## N(CH3)2-covered Al/Rh-terminated RhAl(110), slab area 1.01 × 10⁻¹⁴ cm² per cell
rev-vdW-DF2 results
remark: not checked against measurements
mean energy of formation per adspecies at a surface density of 1.0 nm⁻², relative to CH4(g), NH3(g) and H2(g): 1.35 eV
mean energy of formation per adspecies at a surface density of 2.0 nm⁻², relative to CH4(g), NH3(g) and H2(g): 1.30 eV
mean energy of formation per adspecies at a surface density of 3.0 nm⁻², relative to CH4(g), NH3(g) and H2(g): 1.33 eV
mean energy of formation per adspecies at a surface density of 4.0 nm⁻², relative to CH4(g), NH3(g) and H2(g): 1.31 eV
mean energy of formation per adspecies at a surface density of 4.9 nm⁻², relative to CH4(g), NH3(g) and H2(g): 1.67 eV
mean energy of formation per adspecies at a surface density of 5.9 nm⁻², relative to CH4(g), NH3(g) and H2(g): 1.99 eV

## Cl adatom layer on IrAl(110) terminated by both Al and Ir atoms, slab area 1.02 × 10⁻¹⁴ cm² per cell
RPBE//rev-vdW-DF2 results
remark: not checked against measurements; the surface itself rearranges
mean reaction energy per adsorbate for forming the adlayer from Cl2(g), at 9.8 nm⁻²: -1.19 eV

## H adatom layer on NiSi(111) terminated by both Ni and Si atoms, slab area 1.16 × 10⁻¹⁴ cm² per cell
rev-vdW-DF2 results
remark: not checked against measurements
mean reaction energy per adsorbate for forming the adlayer from H2(g), at 18.1 nm⁻²: -0.04 eV

## Al-terminated Al3Ta(110) with an adlayer of Al(CH3), slab area 1.4 × 10⁻¹⁴ cm² per cell
optB88-vdW//rev-vdW-DF2 results
remark: not checked against measurements; at best metastable in rev-vdW-DF2
E_form per adsorbate (mean, 12.9 nm⁻², reference states Al(s), CH4(g), H2(g)): 0.81 eV

## adlayer of ScCp on Sc/Si-terminated ScSi(010) (axes c < a < b), slab area 1.16 × 10⁻¹⁴ cm² per cell
rev-vdW-DF2 results
remark: not checked against measurements; lies above a mixture of thinner and denser layers in rev-vdW-DF2
E_form per adsorbate (mean, 1.7 nm⁻², reference states Sc(s), CH4(g), H2(g)): 4.04 eV
E_form per adsorbate (mean, 2.6 nm⁻², reference states Sc(s), CH4(g), H2(g)): 3.93 eV

## atomic Rh overlayer on Si-terminated RhSi(011) in the MnP structure, with axes b < a < c, slab area 1.58 × 10⁻¹⁴ cm² per cell
rev-vdW-DF2 results
remark: not checked against measurements; the surface itself rearranges; lies above a mixture of thinner and denser layers in rev-vdW-DF2
E_f per adsorbate at 7.6 nm⁻² (average, referenced to bulk Rh): 0.44 eV
E_f per adsorbate at 10.1 nm⁻² (average, referenced to bulk Rh): 0.38 eV
E_f per adsorbate at 15.2 nm⁻² (average, referenced to bulk Rh): 0.33 eV

## layer of NH2 adsorbed on the silicon-terminated (10-11) face of hexagonal-phase MoSi2, slab area 1.07 × 10⁻¹⁴ cm² per cell
RPBE//rev-vdW-DF2 results
remark: not checked against measurements; the surface itself rearranges; lies above a mixture of thinner and denser layers in rev-vdW-DF2
ΔE_f per adsorbate at 5.6 nm^-2 vs. NH3(g) and H2(g), mean: -0.35 eV

## CH3C-covered N/Ti-terminated TiN(100), slab area 1.07 × 10⁻¹⁴ cm² per cell
optB88-vdW//rev-vdW-DF2 results
remark: not checked against measurements
ΔE_f per adsorbate at 0.9 nm^-2 vs. CH4(g) and H2(g), mean: 2.94 eV
ΔE_f per adsorbate at 1.9 nm^-2 vs. CH4(g) and H2(g), mean: 2.94 eV
ΔE_f per adsorbate at 3.7 nm^-2 vs. CH4(g) and H2(g), mean: 2.92 eV
ΔE_f per adsorbate at 4.7 nm^-2 vs. CH4(g) and H2(g), mean: 2.94 eV
ΔE_f per adsorbate at 5.6 nm^-2 vs. CH4(g) and H2(g), mean: 2.94 eV
ΔE_f per adsorbate at 6.5 nm^-2 vs. CH4(g) and H2(g), mean: 2.99 eV

## CHC-covered Ir(211), slab area 1.09 × 10⁻¹⁴ cm² per cell
RPBE//rev-vdW-DF2 results
ΔE_f per adsorbate at 8.2 nm^-2 vs. CH4(g) and H2(g), mean: 3.35 eV
ΔE_f per adsorbate at 9.1 nm^-2 vs. CH4(g) and H2(g), mean: 3.49 eV

## adlayer of Cp on Si-terminated IrSi(011) (axes b < a < c), slab area 1.57 × 10⁻¹⁴ cm² per cell
r²SCAN+rVV10//rev-vdW-DF2 results
remark: not checked against measurements
ΔE_f per adsorbate at 0.6 nm^-2 vs. CH4(g) and H2(g), mean: 5.38 eV
ΔE_f per adsorbate at 1.3 nm^-2 vs. CH4(g) and H2(g), mean: 5.35 eV
ΔE_f per adsorbate at 1.9 nm^-2 vs. CH4(g) and H2(g), mean: 5.35 eV
ΔE_f per adsorbate at 2.5 nm^-2 vs. CH4(g) and H2(g), mean: 5.34 eV
ΔE_f per adsorbate at 3.2 nm^-2 vs. CH4(g) and H2(g), mean: 5.61 eV
ΔE_f per adsorbate at 3.8 nm^-2 vs. CH4(g) and H2(g), mean: 5.81 eV

## adlayer of Cp on N-terminated ε-TaN(10-11), slab area 1.96 × 10⁻¹⁴ cm² per cell
r²SCAN+rVV10//rev-vdW-DF2 results
remark: not checked against measurements
ΔE_f per adsorbate at 0.5 nm^-2 vs. CH4(g) and H2(g), mean: 4.11 eV
ΔE_f per adsorbate at 1.0 nm^-2 vs. CH4(g) and H2(g), mean: 4.17 eV
ΔE_f per adsorbate at 1.5 nm^-2 vs. CH4(g) and H2(g), mean: 4.19 eV
ΔE_f per adsorbate at 2.0 nm^-2 vs. CH4(g) and H2(g), mean: 4.27 eV
ΔE_f per adsorbate at 2.6 nm^-2 vs. CH4(g) and H2(g), mean: 4.42 eV
ΔE_f per adsorbate at 3.1 nm^-2 vs. CH4(g) and H2(g), mean: 4.49 eV

## Si-terminated Mo5Si3(110) with an adlayer of SiH, slab area 1.01 × 10⁻¹⁴ cm² per cell
r²SCAN+rVV10//rev-vdW-DF2 results
remark: not checked against measurements
ΔE_f per adsorbate at 12.9 nm^-2 vs. SiH4(g) and H2(g), mean: -0.14 eV

## adlayer of TiCp on Si-terminated C49-TiSi2(021) (axes a < c < b), slab area 1.36 × 10⁻¹⁴ cm² per cell
optB88-vdW//rev-vdW-DF2 results
remark: not checked against measurements; at best metastable in rev-vdW-DF2
E_form per adsorbate (mean, 4.4 nm⁻², reference states Ti(s), CH4(g), H2(g)): 4.00 eV

## an adlayer of CH3O on Rh(211), 1.07 nm² cell
rev-vdW-DF2 results
mean energy of formation per adspecies at a surface density of 0.9 nm⁻², relative to CH4(g), H2O(g) and H2(g): 0.40 eV
mean energy of formation per adspecies at a surface density of 3.7 nm⁻², relative to CH4(g), H2O(g) and H2(g): 0.53 eV
mean energy of formation per adspecies at a surface density of 5.6 nm⁻², relative to CH4(g), H2O(g) and H2(g): 0.70 eV
mean energy of formation per adspecies at a surface density of 7.5 nm⁻², relative to CH4(g), H2O(g) and H2(g): 0.82 eV
mean energy of formation per adspecies at a surface density of 8.4 nm⁻², relative to CH4(g), H2O(g) and H2(g): 0.90 eV
mean energy of formation per adspecies at a surface density of 9.4 nm⁻², relative to CH4(g), H2O(g) and H2(g): 1.00 eV

## I-adsorbed δ-Ni2Si(100) (Ni termination, axis order b < a < c), slab area 1.05 × 10⁻¹⁴ cm² per cell
r²SCAN+rVV10//rev-vdW-DF2 results
remark: not checked against measurements; at best metastable in rev-vdW-DF2; a forced packing, past saturation
mean reaction energy per adsorbate for forming the adlayer from I2(g), at 8.6 nm⁻²: -1.11 eV

## P adatom overlayer on Mo(110), slab area 1.12 × 10⁻¹⁴ cm² per cell
RPBE//rev-vdW-DF2 results
ΔE_f per adsorbate at 14.3 nm^-2 vs. PH3(g) and H2(g), mean: -0.90 eV
ΔE_f per adsorbate at 15.2 nm^-2 vs. PH3(g) and H2(g), mean: -0.80 eV